Simulation summary

r2SCAN+rVV10 with HSE06 band edges run on I41/amd HfSiO4(101) on R-3m Sr3V2O8(01-15) finished: valence band offset (film relative to the substrate) = 0.0701 eV, conduction band offset (film relative to the substrate) = 2.13 eV
r2SCAN+rVV10 with HSE06 band edges run on TiPtSn(100) on FeSi(100), lattice match 2 finished: valence band offset (film relative to the substrate) = 0.371 eV, conduction band offset (film relative to the substrate) = 0.121 eV
r2SCAN+rVV10 with HSE06 band edges run on Cmc21 Y3GaO6(110) on P3221 SiO2(10-10) finished: valence band offset (film relative to the substrate) = 1.56 eV, conduction band offset (film relative to the substrate) = -0.872 eV
r2SCAN+rVV10 with HSE06 band edges run on Ge(110) on ZnCr2O4(110), lattice match 2 finished: valence band offset (film relative to the substrate) = 2.13 eV, conduction band offset (film relative to the substrate) = -1.46 eV